HSE06 predicts that Tl2SrTiS4 [#18] has a calculated band gap of 2.67 eV.

r2SCAN gives Sr3CaB8O16 [#2] an electronic permittivity of 2.73, a lowest optical vibration at Γ of 55 cm⁻¹ and a highest vibration at Γ, with the longitudinal shift of 1444 cm⁻¹.

r2SCAN+rVV10 gives the (110) surface of AgZn2AlTe4 [I-42m] a surface energy of 0.44 J/m².

r2SCAN predicts that the (101) surface of ordered PbTe0.2S0.8 [#87] has a surface energy of 0.24 J/m².

r2SCAN predicts that KTl6In7S14 [#148] has a magnetic moment of 0.00 μB per atom.

HSE06 predicts that NaSbTeSe [R3m] has a calculated least direct gap of 1.61 eV.

r2SCAN gives the (110) surface of Zn2GeSiAs4 [#7] (remark: may be polar) a surface energy of 0.65 J/m².

MPB, on r2SCAN with the gap of HSE06 predicts that GaAl(BO3)2 [#13] has a shortest wavelength at which a waveguide's dispersion is anomalous of 494 nm.

Meep, on r2SCAN with the gap of HSE06 predicts that RuBe3 [#62] has a contrast of the mask's dense lines of 94.4 % and a mask's difference in best focus between two pitches of 6.3 nm.

r2SCAN+rVV10 predicts that Cu3Sn2Si3P6 [#217] has a density of 4.66 g/cm³, an energy above competing phases of 61 meV/atom and a cohesive energy of 4.08 eV/atom.

vdW-DF-cx gives TaNbS4 [P-6m2] a magnetic moment of 0.00 μB per atom.

r2SCAN predicts that the (211) surface of Mn5Sn7 [#107] has a surface energy of 0.73 J/m².

HSE06 predicts that Mn4Sb2S7 [#2] has a calculated band gap of 1.46 eV.

HSE06 gives CdIr2Se4 [Fd-3m] (temperature: 300, grain: 50) a lattice thermal conductivity in its best direction at 300 K by the Boltzmann equation in HSE06 of 18.78 W/(m K), a mean lattice thermal conductivity with one isotope of each element at 300 K by the Boltzmann equation in HSE06 of 19.27 W/(m K), a share of the heat-carrying phonons' scattering that is by four-phonon collisions at 300 K by the Boltzmann equation in HSE06 of 5.6 %, a free path beyond which half of the heat is carried at 300 K by the Boltzmann equation in HSE06 of 226.9 nm, a lattice thermal conductivity along a at 300 K by the Boltzmann equation in HSE06 of 18.78 W/(m K) and a lattice thermal conductivity along b at 300 K by the Boltzmann equation in HSE06 of 18.78 W/(m K).

r2SCAN predicts that NiAlSi [Cmce] has a magnetic moment of 0.00 μB per atom.

the Boltzmann equation for a metal (on r2SCAN's electron-phonon coupling, with PBEsol's spin-orbit correction) gives AcCd2Ga2 [#139] (spin-orbit: if heavy) a phonon-limited resistivity at 300 K in r2SCAN, with any correction for spin-orbit coupling of 15.36 μΩ cm, a phonon-limited resistivity at 300 K along the best direction in r2SCAN, with any correction for spin-orbit coupling of 14.13 μΩ cm, a ratio of the highest to the lowest resistivity by direction in r2SCAN, with any correction for spin-orbit coupling of 1.31, a mean free path of electrons at 300 K in r2SCAN, with any correction for spin-orbit coupling of 15.0 nm, a Drude lifetime of the electrons at 300 K of 15.5 fs and a resistivity at 300 K of a square wire 8 nm wide in r2SCAN, with any correction for spin-orbit coupling of 39.8 μΩ cm.